DFT results

We ran GGA-PBEsol on the (110) facet of V-Cr-Co compound V₄CrCo (P4/mmm) (6.1 Å slab) and found that its work function is 4.79 eV. When Sb substituting for Sn (next to 3 In, 4 Ni and 2 Rh) in RhNi5In3Sn3 (Pmm2) (1 in 6) is calculated with vdW-DF3-opt2, the density of states within about 0.4 eV of the Fermi level is 0.531 states/eV per atom. We ran r²SCAN on a carbon-for-phosphorus substitution in KPbP (potassium lead phosphide) (P6₃mc) (12.5% C substitution) and found that its net spin moment of the cell is 1 μB. When a neutral H interstitial in Y8P3S4 (C2/m) (30-atom cell, from the pure elements) is calculated with GGA-PBEsol, the defect formation energy is -0.63 eV. When the La-Rh-Sn compound LaRh₄Sn₆ (I-42m) is calculated with GGA-PBEsol, the lowest optical phonon at the zone centre (negative if imaginary) is 63.29 cm⁻¹. When a neutral Ge-on-Sn antisite in HfSn2GeO8 (Immm) (24-atom cell) is calculated with r²SCAN, the mean outward shift of the defect site's first shell of neighbours is -0.099 Å and the largest shift of a host atom is 0.125 Å. When a (10-10) film of Ca-Hg-Sn compound CaHgSn (film thickness ~8 Å) is calculated with HISS+SOC, the density of states within about 0.2 eV of the Fermi level is 0.452 states/eV per atom. When the (10-10) surface of Zr6GeBi2 (P-62m) (6.6 Å film) is calculated with HSE, the calculated band gap is 0.00 eV. When the (100) facet of ZrTi₃N₄ (zirconium titanium nitride) (I4/mmm) (8.6 Å slab) is calculated with r²SCAN, the surface energy is 1.45 J/m². We ran GGA-PBEsol on Ta₄NbGe₃ (tantalum niobium germanide) (I4/mcm) and found that its elastic constant C33 is 332.9 GPa, its elastic constant C44 is 88.01 GPa, its Poisson's ratio (Hill average) is 0.279, its longitudinal speed of sound in a polycrystal is 5.159 km/s, its transverse speed of sound in a polycrystal is 2.856 km/s and its elastic Debye temperature is 374.3 K. We ran PBEsol+DMFT on a molybdenum-for-bismuth substitution in Y₃Bi₂S (yttrium bismuth sulfide) (P-3m1) (1-in-8 replacement) and found that its largest lasting moment of a d shell in the paramagnet is 0.360 μB and its largest instantaneous moment of a d shell is 1.733 μB. We ran r²SCAN+D3(BJ)-ATM on a boron-for-copper substitution (5-fold site) in alpha-copper(II) orthovanadate (P-1) (1-in-6 replacement) and found that its net spin moment of the cell is 4 μB and its largest spin moment on one atom is 0.669 μB. We ran HSE on Ag substituting for Co in Co2FeAl (Fm-3m) (12.5% Ag) (remark: doubtful) and found that its spin polarisation near the Fermi level is 24.48 %. We ran vdW-DF-C09 on Ir5Au (P2/m) and found that its density of states within about 0.4 eV of the Fermi level is 1.232 states/eV per atom. When the (11-20) facet of NaGeBiTe₃ (P3m1) (8.6 Å slab) is calculated with HISS, the electron affinity is 3.46 eV. We ran GGA-PBEsol on neutral interstitial yttrium in Y-Pt-Cu-Ga compound Y₂Pt₃CuGa₄ (P-4m2) (supercell size: 30 atoms, reference: pure elements) (remark: doubtful: it relaxed to a cell whose proportions differ from the given one's by over 8%) and found that its defect formation energy is 1.28 eV. When a neutral magnesium antisite on the gallium site (site 1 of 2) in MgGa₂HfO₆ (magnesium gallium hafnium oxide) (R3) (supercell size: 40 atoms, reference: pure elements) is calculated with GGA-PBEsol, the defect formation energy is 0.33 eV. We ran HSE on a phosphorus-for-selenium substitution (site 1 of 3) in K₂GeSe₃ (P-1) (1-in-18 replacement) and found that its calculated widest gap near the Fermi level is 1.400 eV, its calculated gap between filled and empty levels is 1.400 eV, its net spin moment of the cell is 1 μB and its largest spin moment on one atom is 0.420 μB. When μ-Fe₆Nb₇ is calculated with GGA-PBEsol, the transverse speed of sound in a polycrystal is 2.869 km/s and the elastic Debye temperature is 397.0 K. We ran SCAN+rVV10 on a hafnium-for-scandium substitution in Sc₃MoO₆ (scandium molybdenum oxide) (R-3) (1-in-12 replacement) and found that its calculated widest gap near the Fermi level is 0.779 eV and its calculated gap between filled and empty levels is 0.779 eV. When CuFeCoSnGe (Pmma) is calculated with HSE, the calculated band gap is 0.00 eV. We ran BEEF-vdW on a silicon-for-aluminum substitution in Ni-Cu-Al compound Ni₂CuAl (R-3m) (12.5% Si substitution) and found that its density of states within about 0.4 eV of the Fermi level is 1.041 states/eV per atom. When the (110) facet of Ti-Ga compound Ti₂Ga₃ (P4/m) (8.8 Å slab) is calculated with HSE, the calculated band gap is 0.00 eV. When the (11-20) facet of Zr-Pd-Ag compound ZrPdAg (P6₃/mmc) (7.1 Å slab) is calculated with HSE03 (remark: doubtful), the density of states within about 0.2 eV of the Fermi level is 0.875 states/eV per atom.